Computed values

| compound | space group | case | functional | remark | result |
|---|---|---|---|---|---|
| MgCd₂Hg₂S₅ | No. 119 | Al(Mg) center, site fraction 1/5 | DFT-LDA | doubtful: it includes the strain energy of another functional's geometry | substitution energy 1.11 eV |
| Zr₂PtNi₂ | No. 127 | Au(Pt) center, site fraction 1/6 | HSE06 hybrid DFT | - | substitution energy 0.92 eV |
| Cu₃In | No. 139 | Au(Cu) center (site 2 of 2), site fraction 1/24 | SOGGA | - | density of states within about 0.4 eV of the Fermi level 0.281 states/eV per atom |
| V7Ge | Pm-3 | Si substituting for Ge, 1 in 4 | MS-PBEl | doubtful: it includes the strain energy of another functional's geometry | substitution energy -0.14 eV |
| MgPtPdAu | Pmmm | - | HISS | - | density of states within about 0.4 eV of the Fermi level 0.332 states/eV per atom |
| Ag₄Al₅ | No. 2 | - | GGA-PBEsol | - | density of states within about 0.2 eV of the Fermi level 0.296 states/eV per atom; shear modulus (Hill average) 32.02 GPa; Young's modulus (Hill average) 86.89 GPa; Poisson's ratio (Hill average) 0.357; longitudinal speed of sound in a polycrystal 4.718 km/s; transverse speed of sound in a polycrystal 2.227 km/s |
| InGa₄Al₃N₈ | No. 8 | neutral Al(Ga) center (site 4 of 4), 32-site supercell | HSE06 hybrid DFT | - | mean outward shift of the defect site's first shell of neighbours -0.046 Å; largest shift of a host atom 0.051 Å |
| rock-salt GaTe | Fm-3m | Sn substituting for Ga, 1 in 27 | optB86b-vdW | doubtful | density of states within about 0.4 eV of the Fermi level 0.488 states/eV per atom |
| (101̄0)-oriented UPdSn surface | No. 194 | d_slab = 12.8 Å | GGA-PBEsol | - | net magnetic moment 0.92 μB per atom |
| Ta₂NbGa₂ | No. 127 | - | DFT-LDA | doubtful: it includes the strain energy of another functional's geometry | formation energy -0.30 eV per atom |
| Ni4Au2Cu3 | C2/m | - | r2SCAN meta-GGA | - | mean distance from Cu to its 12 nearest neighbours 2.593 Å |
| NaGeP | P3m1 | - | HSEsol | - | theoretical widest gap near the Fermi level 1.163 eV; theoretical gap between filled and empty levels 1.163 eV |
| SrScCuTe₃ | No. 63 | neutral V(Cu) center, 36 atoms per supercell, pure elements as reference | HSE06 hybrid DFT | doubtful: it includes the strain energy of another functional's geometry | formation energy 0.96 eV |
| In3Ga3Al2As8 | R3m | neutral Al-on-In antisite (site 1 of 3), 64-atom cell | DFT-LDA | - | theoretical gap between filled and empty levels 0.000 eV |
| NiAl | No. 141 | Ga(Al) center, site fraction 1/18 | DFT-LDA | - | density of states within about 0.4 eV of the Fermi level 0.276 states/eV per atom |
| Mn₃FeIr₁₂ | No. 229 | - | SevenNet-0 (machine-learned potential) | - | formation energy -0.12 eV per atom |